compound; case; method; remark; piezoelectric coefficient e33 [C/m²]; piezoelectric coefficient e31 [C/m²]; piezoelectric coefficient e32 [C/m²]; piezoelectric coefficient e15 [C/m²]; piezoelectric coefficient e24 [C/m²]
HfO2 (polar orthorhombic Pca2₁) doped with Pr on 18.8% of the cation sublattice and charge-balanced by vacancies on 4.69% of O sites; cell and ions relaxed to zero stress, single Hf26Pr6O61 SQS cell, single-domain state, 1 along the long axis, 3 along P measured from the fluorite phase; r2SCAN; "not checked against measurements; the polar phase is strongly distorted"; -0.77; -1.15; -0.65; 0.06; 0.39
polar orthorhombic (Pca21) Hf0.5Zr0.5O2 with Ba on 6.25% of the cation sites and Nb on 12.5% of the cation sites; stress-free, one quasi-random Hf13Zr13Nb4Ba2O64 cell, single domain, axis 1 the long one and 3 along the polarization as counted from fluorite; LDA; not checked against measurements; -1.51; -1.69; -2.01; -0.22; 0.69